We ran DFT (PBEsol) on the (100) face of Nb4Ru5Ta [C2/m, No. 12] (film 13.2 angstroms in thickness) and found that its WF is 4.04 eV.